formula  symmetry  functional  remark  maximum zone-center phonon frequency (no LO-TO splitting) [1/cm]
hexagonal AlWTa  P$\bar{6}$m2, no. 187  EAM (force field)  without LO-TO splitting  255
tetragonal ZrSnBa$_{2}$O$_{6}$  P4/mmm, no. 123  DFT-PBEsol  without LO-TO splitting  705